{"compound": "AgGe4Ni3Y2", "space_group": "C222", "system": "La atom occupying an Y lattice site (La_Y), site fraction 1/6", "method": "HISS", "average DOS within approximately ±0.4 eV of the Fermi level [states/eV per atom]": 0.307}